Calculated properties

Q: What does DFT-PBEsol give for the V_{Hf}^0 defect in a sheet of HfSTe (cell size N_atoms = 36)?
A: The vertical distance between the top and bottom atoms is 3.398 Å, the average outward movement of the atoms coordinating the defect site is 0.223 Å and the greatest distance moved by any host atom is 0.223 Å.

Task: estimate the DFT-PBE result for the V_{S}^0 defect (site 3 of 3) in a sheet of Pt4SeS7 (cell size N_atoms = 36).
Answer: vertical distance between the top and bottom atoms 2.643 Å, average outward movement of the atoms coordinating the defect site -0.022 Å and greatest distance moved by any host atom 0.061 Å

Task: estimate the DFT-PBEsol result for the In_{Mo} defect in a sheet of WMoS4 (+1% in-plane biaxial strain, 16.7% In doping).
Answer: vertical distance between the top and bottom atoms 3.196 Å, average bond length at the dopant site (6 nearest neighbors) 2.576 Å and per-atom area change ΔA/A_0 0.000 %

Q: What does DFT-PBEsol give for the V_{Sc}^0 defect in a sheet of GeBiScTe4 (cell size N_atoms = 28) (remark: doubtful: the cell, or its vacuum, may be too small for this result)?
A: The vertical distance between the top and bottom atoms is 10.92 Å, the average outward movement of the atoms coordinating the defect site is 0.158 Å and the greatest distance moved by any host atom is 0.823 Å.

Q: What does DFT-PBEsol give for a neutral W vacancy in a sheet of WSSe (36-atom cell)?
A: The vertical distance between the top and bottom atoms is 3.272 Å, the average outward movement of the atoms coordinating the defect site is 0.005 Å and the greatest distance moved by any host atom is 0.086 Å.

Task: estimate the PBE+D3(BJ) result for an atomically thin sheet of NbMoSe4 (space group #51) (4 ML) (remark: doubtful: the cell may not be fully relaxed).
Answer: vertical distance between the top and bottom atoms 22.24 Å and mean spacing of neighbouring layers 6.274 Å

Q: What does DFT-PBEsol give for the Ge_{In} defect (site 2 of 2) in a sheet of InGa2Se3 (with 25% germanium)?
A: The vertical distance between the top and bottom atoms is 5.306 Å, the average bond length at the dopant site (4 nearest neighbors) is 2.510 Å and the per-atom area change ΔA/A_0 is 0.233 %.

Task: estimate the DFT-PBEsol result for a neutral S-on-Se antisite in a sheet of Ga2SeS (36-atom cell).
Answer: vertical distance between the top and bottom atoms 4.731 Å, average outward movement of the atoms coordinating the defect site -0.025 Å and greatest distance moved by any host atom 0.034 Å

Q: What does DFT-r2SCAN give for the Cl_{S} defect in a sheet of molybdenum disulfide (with 7.14% chlorine)?
A: The vertical distance between the top and bottom atoms is 3.254 Å, the average bond length at the dopant site (3 nearest neighbors) is 2.545 Å and the per-atom area change ΔA/A_0 is 0.828 %.

Task: estimate the DFT-r2SCAN result for the Sb_{Se}^0 defect (next to 3 In and 3 Sb) in a sheet of InSbSe3 (cell size N_atoms = 35).
Answer: vertical distance between the top and bottom atoms 6.926 Å, average outward movement of the atoms coordinating the defect site 0.072 Å and greatest distance moved by any host atom 0.334 Å

Q: What does DFT (LDA) give for the V_{Hf}^0 defect in a sheet of HfSSe (cell size N_atoms = 36)?
A: The vertical distance between the top and bottom atoms is 3.105 Å, the average outward movement of the atoms coordinating the defect site is 0.102 Å and the greatest distance moved by any host atom is 0.261 Å.

Task: estimate the DFT-PBEsol result for the V_{Se}^0 defect (site 3 of 6) in a sheet of Bi3SbSe6 (cell size N_atoms = 20).
Answer: vertical distance between the top and bottom atoms 6.889 Å, average outward movement of the atoms coordinating the defect site -0.125 Å and greatest distance moved by any host atom 0.262 Å

Task: estimate the DFT-r2SCAN result for the N_{O} defect in a sheet of thallium(I) oxide (with 6.25% nitrogen).
Answer: vertical distance between the top and bottom atoms 3.058 Å, average bond length at the dopant site (6 nearest neighbors) 2.544 Å and per-atom area change ΔA/A_0 0.486 %

Task: estimate the DFT-PBE result for the Zr_{Hf}^0 defect in a sheet of HfZrS2Te2 (cell size N_atoms = 36).
Answer: vertical distance between the top and bottom atoms 3.276 Å and greatest distance moved by any host atom 0.040 Å

Q: What does DFT-r2SCAN give for the V_{Sb}^0 defect in a sheet of BiSbSe3 (cell size N_atoms = 35)?
A: The vertical distance between the top and bottom atoms is 7.034 Å, the average outward movement of the atoms coordinating the defect site is 0.039 Å and the greatest distance moved by any host atom is 0.220 Å.

Q: What does DFT-PBEsol give for the V_{Al}^0 defect (4-fold site) in a sheet of H2Al2SO3 (cell size N_atoms = 32)?
A: The vertical distance between the top and bottom atoms is 5.990 Å, the average outward movement of the atoms coordinating the defect site is 0.134 Å and the greatest distance moved by any host atom is 0.522 Å.

Task: estimate the DFT-PBEsol result for the Nb_{V} defect in a sheet of vanadium diselenide (+1.5% in-plane biaxial strain, 8.33% Nb doping) (remark: not the ground state).
Answer: vertical distance between the top and bottom atoms 3.179 Å, average bond length at the dopant site (6 nearest neighbors) 2.557 Å and per-atom area change ΔA/A_0 0.000 %

Q: What does DFT-PBE give for a (001) slab of Au4Ag (~7 Å thick ({110} of the parent cubic lattice), outermost Au replaced by Pt)?
A: The vertical distance between the top and bottom atoms is 5.372 Å.

Q: What does DFT (LDA) give for Au substituting for Fe in a sheet of FeS (12.5% Au)?
A: The vertical distance between the top and bottom atoms is 2.462 Å, the average bond length at the dopant site (4 nearest neighbors) is 2.381 Å and the per-atom area change ΔA/A_0 is 3.738 %.

Q: What does DFT-PBE give for the Cl_{Se} defect in a sheet of ZrSnS2Se2 (with 25% chlorine)?
A: The vertical distance between the top and bottom atoms is 3.358 Å, the average bond length at the dopant site (3 nearest neighbors) is 2.835 Å and the per-atom area change ΔA/A_0 is 3.052 %.

Task: estimate the DFT-PBEsol result for C substituting for P (site 1 of 2) in a sheet of Ge4P2BrCl (12.5% C).
Answer: vertical distance between the top and bottom atoms 8.325 Å, average bond length at the dopant site (4 nearest neighbors) 2.034 Å and per-atom area change ΔA/A_0 -1.129 %

Q: What does DFT-PBEsol give for the V_{Te}^0 defect in a sheet of indium monotelluride (cell size N_atoms = 36)?
A: The vertical distance between the top and bottom atoms is 5.942 Å, the average outward movement of the atoms coordinating the defect site is -0.400 Å and the greatest distance moved by any host atom is 0.477 Å.

Task: estimate the DFT-PBEsol result for the P_{Te} defect (next to 2 Bi and 1 Sb) in a sheet of BiSbSTe2 (with 12.5% phosphorus).
Answer: vertical distance between the top and bottom atoms 7.016 Å, average bond length at the dopant site (3 nearest neighbors) 2.664 Å and per-atom area change ΔA/A_0 -1.611 %

Task: estimate the DFT-PBE result for the Si_{Se}^0 defect in a sheet of HgSiCSe (biaxial strain ε_∥ = +1.5%, cell size 36 atoms).
Answer: vertical distance between the top and bottom atoms 3.512 Å, average outward movement of the atoms coordinating the defect site -0.205 Å and greatest distance moved by any host atom 0.234 Å

Task: estimate the DFT-PBE result for the V_{P}^0 defect in a sheet of FePTe3 (cell size N_atoms = 30).
Answer: vertical distance between the top and bottom atoms 3.114 Å and greatest distance moved by any host atom 1.048 Å

Task: estimate the DFT-PBE result for a neutral Se-on-Te antisite (site 3 of 3) in a sheet of Hf3SSe2Te3 (27-atom cell).
Answer: vertical distance between the top and bottom atoms 3.425 Å, average outward movement of the atoms coordinating the defect site -0.029 Å and greatest distance moved by any host atom 0.042 Å

Task: estimate the DFT-PBEsol result for a neutral Mo-on-S antisite (next to 2 Mo and 1 W) in a sheet of W2MoS6 (27-atom cell).
Answer: vertical distance between the top and bottom atoms 3.531 Å, average outward movement of the atoms coordinating the defect site 0.015 Å and greatest distance moved by any host atom 0.116 Å

Q: What does DFT-PBE give for a (10-10) slab of zinc (~12 Å thick, outermost Zn replaced by Ga) (remark: doubtful)?
A: The vertical distance between the top and bottom atoms is 9.945 Å.

Q: What does DFT-PBE give for the V_{Te}^0 defect (site 6 of 6) in a sheet of Bi2InSbTe6 (cell size N_atoms = 20)?
A: The vertical distance between the top and bottom atoms is 7.480 Å, the average outward movement of the atoms coordinating the defect site is -0.036 Å and the greatest distance moved by any host atom is 0.176 Å.

Task: estimate the DFT-PBEsol result for the V_{C}^0 defect (next to 2 Ge and 1 Sn) in a sheet of SnGeC2 (cell size N_atoms = 32).
Answer: vertical distance between the top and bottom atoms 0.000 Å, average outward movement of the atoms coordinating the defect site -0.098 Å and greatest distance moved by any host atom 0.380 Å

Task: estimate the DFT-r2SCAN result for P substituting for S (1-fold site) in a sheet of Bi2OS2 (12.5% P).
Answer: vertical distance between the top and bottom atoms 11.27 Å, mean distance between the dopant and the closest atom 2.570 Å and per-atom area change ΔA/A_0 -0.882 %

Task: estimate the DFT-PBEsol result for the V_{Ga}^0 defect (site 1 of 2) in a sheet of GeGa2Te4 (cell size N_atoms = 28).
Answer: vertical distance between the top and bottom atoms 10.11 Å, average outward movement of the atoms coordinating the defect site -0.026 Å and greatest distance moved by any host atom 0.339 Å